Mg₄In₃ (I4/mmm) by DFT-r2SCAN -> shortest Mg–In bond length 3.01 Å